formula	symmetry	case	method	remark	result
rhombohedral SnGe4Se4Te	No. 160	-	rVV10	without LO-TO splitting	maximum zone-center phonon frequency (no LO-TO splitting) 186 cm⁻¹
rhombohedral VGa3O7	No. 160	-1% biaxial strain in the (11-20) plane	sX-LDA	-	computed VBM–CBM gap 5.0 eV
Ca4Po3Te	Pm-3m	-	PBEsol	-	lowest zone-centre optic mode frequency (negative when imaginary) 38.84 cm⁻¹; linear birefringence (e-ray index minus o-ray index) 0.000
tetragonal PtIr5	No. 123	-	PBEsol	-	volume per atom 14 A^3/atom
GeSn2	P3m1	+1.5% uniaxial strain along [0001]	PBEsol	-	lowest zone-centre optic mode frequency (negative when imaginary) 24.77 cm⁻¹
tetragonal SnMg2GeP4	No. 82	-	PET-MAD-S 1.6 (machine-learned potential)	-	Hill-averaged shear modulus GH 29.30 GPa; E_VRH 76.01 GPa; elastic tensor component C11 91.93 GPa; elastic tensor component C12 47.78 GPa; elastic tensor component C13 51.10 GPa; elastic tensor component C33 78.70 GPa
tetragonal AlPt2MgCd	No. 119	-	PBEsol	-	volume per atom 18 A^3/atom
ScAlN2	P3m1	at 5 GPa	PBE0	-	computed minimum direct energy gap 5.248 eV